Compound; System; Method; Remark; Shortest bond from adsorbate Hf to surface Mo [Å]
HfCp2Me2 adsorbed on bare Mo(110); coverage 0.89 per nm², intact; vdW-DF2; "partly dissociated, with a bond stretched by over 18%; at best metastable, as a reacted form is lower in r2SCAN+rVV10"; 2.85
HfBr4 adsorbed at the bare (001) face of β-Mo2N; coverage 0.69 per nm², intact; vdW-DF2; the surface is metastable, as it has a lower form; 3.01